First-principles data

crystal; symmetry; theory; remark; result
ordered BiAsS₀.₅Te₂.₅; R3m; HISS; -; computed smallest direct gap 0.843 eV
ordered NaBr₀.₅Cl₀.₅; Cmmm; r2SCAN; -; low-frequency dielectric constant 3.6
platinum (Pt); R-3m; EAM (force field); -; ΔE vs. FCC 8.54 meV atom⁻¹
HfZr₃CN₃; Pm-3m; HSE06; doubtful: it includes the strain energy of another functional's geometry; ΔEf -1.71 eV per atom